Simulation summary

Crystal, Space group, Case, Method, Remark, Result
"Al–Cr pair (neutral atoms, isolated)", -, "lowest electronic state found, relative to the separated-atom limit", scalar-relativistic MP2, not checked against measurements, E_int at R = 0.45 Å 892.2 eV; E_int at R = 0.5 Å 658.5 eV; E_int at R = 0.6 Å 387.9 eV; E_int at R = 0.7 Å 247.9 eV; E_int at R = 0.8 Å 162.1 eV; E_int at R = 1 Å 64.29 eV
dissociation of gaseous NbCl into Nb and Cl atoms, -, -, PBE0-D3(BJ)//ωB97X-D3(BJ), not checked against measurements, D_0 4.46 eV
"vacancy-compensated Mg-doped Pca2₁ HfO₂, Mg on 3.12% of cation sites and vacancies on 1.56% of O sites", -, "stress-free, one SQS (Hf₃₁MgO₆₃), homogeneous switching, polar layers become spacers and spacers become polar", DFT-LDA, not checked against measurements, energy difference between the reversed and initial states at fixed dopant positions 20.4 meV per formula unit; switched charge density along c divided by two (P_s) 53.8 μC cm⁻²
H₂O₂-induced Si–C bond oxidation in aqueous medium for a cluster mimicking low-k SiOC:H (SiF₃-CH₃), -, "3 additional explicit water molecules, 1 M etchant, stepwise oxidation", DLPNO-CCSD(T)/CBS//B3LYP-D4 plus ωB97M-V/SMD solvation, this method missed its lab check, Gibbs free energy barrier at 25 °C (largest rise from the reactants or any preceding minimum) 135.4 kJ mol⁻¹; per-bond log10 TST rate (rate in s⁻¹) for 1 M etchant at T = 25 °C -10.9
pristine RuAl(110), -, "surface Ru atom (bonded to 6 Al and 4 Ru, and to Cl of the adsorbate; 0.1 Å above the adsorbate-free surface's top heavy atom; one of 2 alike) beside intact adsorbed SOCl2, adsorbate coverage of 1.00 per nm²", r2SCAN ΔSCF on r2SCAN+rVV10 geometries, "its lab check passed, but had no case like this; partly dissociated, with a bond stretched by over 18%; its calibration, in a metal, may not carry over; at best metastable, as a reacted form is lower", binding energy E_b of the ruthenium 3d5/2 level with respect to the Fermi energy after calibration to one experimental line 278.76 eV
surface dissociation step AlHI₂* + * → AlI₂* + H* on Al/Ni-terminated NiAl(110), -, -, rev-vdW-DF2, -, "transition-state Al–H bond length for the bond being broken 2.45 Å; ν‡ (magnitude of the imaginary frequency, fixed slab) 348 cm^-1; Q_ads^TS (Bader, net) 0.04 e; ZPE(TS) − ZPE(reactant state) -0.06 eV"
CH₃OH* → CH₂OH* + H* on Rh(111) already carrying 7.0 × 10¹⁴ Cl adatoms/cm², -, surface cell area 1.01 nm², optB88-vdW//rev-vdW-DF2, not checked against measurements, energy of reaction with all species adsorbed separately 0.56 eV
surface dissociation step HfHCl* + * → HfCl* + H* on Hf/N-terminated HfN(100), -, -, r2SCAN+rVV10//rev-vdW-DF2, the same calculation in rev-vdW-DF2 missed its lab check, activation energy from the adsorbed reactant 1.33 eV
an O vacancy with added 2 F near the interface of amorphous Al2O3 on amorphous InGaZnO4, -, 1.5 Å into the amorphous InGaZnO4 from interface 1, HSE06 hybrid DFT, one site in one model; a nearby site is lower; a lower state of another sort isn't counted; a lower structure may be missing; not checked against measurements, "binding energy of 2 F relative to free atoms (positive = bound), with the Fermi level at the valence band maximum of amorphous InGaZnO₄ 4.14 eV; −ΔE for the capture of 2 free F atoms, E_F at midgap of a-InGaZnO₄ 6.77 eV; total binding energy with respect to 2 isolated F atoms (positive = stable), Fermi level at the a-InGaZnO₄ conduction band edge 9.39 eV"
amorphous Al₂O₃ with 7.2 OH per 100 Å² of surface, -, "reaction C3H9Si* + H2 → C3H10Si + H* at a full inhibitor layer of hexamethyldisilazane (bound by SiMe3(NHSiMe3) + H* → SiC3H9* + SiC3H11N; 2.7 per nm²), 1.11 nm² supercell", optB88-vdW//r2SCAN+rVV10, r2SCAN+rVV10 missed its lab check on layers' densities and losses; one patch of a glass that a learned potential made; the slab has a lower form, "barrier height measured from the adsorbed state 2.27 eV; apparent activation energy relative to the separated reactants 2.19 eV; reaction energy before product desorption, relative to the separated reactants 1.04 eV; ΔE_r for non-interacting reactants going to non-interacting products 1.51 eV; by-product desorption energy 0.47 eV"
"bare Si(100), with buckled dimers (p(2×2))", -, "C atom (bonded to O and Co; one of 2 alike) of intact adsorbed Co(CO)3(NO), coverage 0.85 per nm²", r2SCAN ΔSCF on r2SCAN+rVV10 geometries, "not checked against measurements; less sure, as electrons probably drifted into a level that the hole pulls down", XPS chemical shift of C 1s vs. C bonded to O and Co in the free Co(CO)₃(NO) molecule -2.27 eV; final-state (screening) part of the C 1s shift (relative to C bonded to O and Co in gaseous Co(CO)3(NO)) -2.37 eV
nickel disilicide, #225, "freestanding 1.24-nm-thick (111)-oriented thin film, 12 atomic planes, both surfaces ending in Si 0.78 Å above the adjacent Ni plane as cut, current in the [101̄] direction at 300 K, from atomic-sphere projections", r2SCAN meta-GGA, -, fraction of the ballistic conductance carried by layer 1 from the top (Si) 7.4 %; fraction of the ballistic conductance carried by layer 2 from the top (Ni) 17.1 %; fraction of the ballistic conductance carried by layer 3 from the top (Si) 2.8 %; fraction of the ballistic conductance carried by layer 4 from the top (Si) 3.7 %; fraction of the ballistic conductance carried by layer 5 from the top (Ni) 14.8 %; fraction of the ballistic conductance carried by layer 6 from the top (Si) 4.1 %
P_Cu substitutional defect at the (101) symmetric [010]-tilt grain boundary in θ-CuAl₂, -, "replacing copper 1.5 Å from the grain-boundary plane, one solute atom for every 0.92 nm²", r2SCAN meta-GGA, not checked against measurements; a lower structure of the clean boundary exists; the solute relaxes over 1 Å off that site, ΔE_seg from a substitutional site in bulk CuAl₂ (negative = attractive) 0.05 eV
clean Si0.25Ge0.75(001)-2×1, -, "band of the Si-H stretch of SiH bonded to two Ge and Si (one mode per cell) at the reacting site after the step GeH4(g) → GeH3* + H* (at the two atoms of one dimer (bare Si and bare Si)), cell area 2.5 nm²", GGA-PBEsol, not checked against measurements; the product may have lower forms, infrared band strength per cell for out-of-plane polarisation 24 km/mol
amorphous 2:1:1 indium-gallium-zinc oxide, -, "Zn atom (bonded to 4 O; 3.80 Å from the defect) at interstitial H (charge -1; as H on metal; nearest metals Zn at 1.7 Å, In at 1.9 Å, In at 2.6 Å, Zn at 2.7 Å and In at 3.0 Å)", r2SCAN meta-GGA, such values missed their lab check; a learned potential made the glass; usually not the lowest form at this charge, ⁶⁷Zn quadrupolar coupling constant C_Q 16.5 MHz; asymmetry parameter of the nuclear quadrupole interaction 0.89
theta-CuGa₂, #123, -, TASK, not checked against measurements, "product of bulk resistivity and electron mean free path for current along a, with constant mean free path 9.10 ×10⁻¹⁶ Ω m²; product of bulk resistivity and electron mean free path for current along c, with constant mean free path 14.3 ×10⁻¹⁶ Ω m²; (ρ₀λ)_avg, average over transport directions, constant mean free path 10.4 ×10⁻¹⁶ Ω m²"